Simulation summary

Formula, System, Functional, Remark, Result
amorphous GaZnO_x (Ga/Zn = 1/5), "O atom (bonded to 4 Zn; 3.04 Å from the defect) at an O vacancy holding one H (charge -1; as H on metal; the missing O was bonded to 4 Zn; nearest metals Zn at 1.6 Å, Zn at 1.7 Å, Zn at 1.7 Å, Zn at 2.2 Å and Zn at 3.5 Å)", LAK on r²SCAN geometries, "such values missed their lab check; a learned potential made the glass; metals trap two of the electrons, and in HSE06 such forms are almost never as stable as charge +1", ¹⁷O C_Q -1.83 MHz
amorphous InZnO_x (In/Zn = 5/1), "O atom (neighbours Zn at 1.88 Å (which has 4 O), In at 2.02 Å (5 O), In at 2.08 Å (6 O); 3.49 Å from the defect) at an O vacancy (charge +2; the missing O was bonded to 4 In; nearest metals In at 2.3 Å, In at 2.7 Å, In at 2.7 Å, In at 2.9 Å and In at 3.5 Å)", LAK on r²SCAN geometries, such values missed their lab check; a learned potential made the glass; includes a lasting rearrangement of the glass, ¹⁷O C_Q 5.70 MHz; asymmetry η_Q of the quadrupole coupling tensor 0.10
amorphous In-Ga-Zn oxide (In:Ga:Zn = 2:3:1), "O atom (bonded to 4 In; 3.00 Å from the defect) at an O vacancy (charge 0; the missing O was bonded to 1 In and 2 Ga; nearest metals Ga at 1.7 Å, Ga at 1.8 Å, In at 2.6 Å, In at 3.2 Å and Zn at 3.5 Å)", r2SCAN meta-GGA, such values missed their lab check; a learned potential made the glass, ¹⁷O C_Q 1.39 MHz; asymmetry η_Q of the quadrupole coupling tensor 0.42
amorphous InGaO_x (In/Ga = 1/1), "O atom (bonded to 2 In and 2 Ga; 3.72 Å from the defect) at an O vacancy with one H 3.4 Å away (charge -1; as H on metal; the missing O was bonded to 3 In and 1 Ga; the metals nearest to the vacant site are In at 1.5 Å, In at 2.0 Å, Ga at 2.2 Å, In at 3.3 Å and Ga at 3.6 Å)", LAK on r²SCAN geometries, "such values missed their lab check; a learned potential made the glass; metals trap two of the electrons, and in HSE06 such forms are almost never as stable as charge +1", ¹⁷O C_Q 2.38 MHz